Simulation summary

| crystal | space group | functional | result |
|---|---|---|---|
| monoclinic Rb2AgU3Se8 | Cm | r2SCAN+rVV10 | Rb 4p orbital occupancy per atom 6.0; centroid of the occupied Rb 4p PDOS (EF = 0) -11.18 eV; Ag 4d orbital occupancy per atom 9.8; centroid of the occupied Ag 4d PDOS (EF = 0) -3.50 eV; U 6d orbital occupancy per atom 2.4; U 5f orbital occupancy per atom 2.8 |
| tetragonal CaNiIrGa2 | I-4m2 | r2SCAN | imaginary part of the interband dielectric function at 0.5 eV 60; imaginary part of the interband dielectric function at 0.75 eV 27; imaginary part of the interband dielectric function at 1 eV 23; imaginary part of the interband dielectric function at 1.25 eV 27; imaginary part of the interband dielectric function at 1.5 eV 21; imaginary part of the interband dielectric function at 2 eV 20 |
| cubic Cs2AgLuBr6 | Fm-3m | r2SCAN+rVV10 | electron DOS mass mde 0.28 mₑ; effective DOS Nc (T = 300 K) 3.8e+18 per cm³; splitting between the lowest and second-lowest conduction bands 0.80 eV; effective mass of holes 0.86 mₑ; hole DOS mass mdh 7.0 mₑ; effective density of states at the valence band edge at room temperature 4.6e+20 per cm³ |
| tetragonal NdFeSi | P4/nmm | r2SCAN | enthalpy of formation -0.49 eV/atom |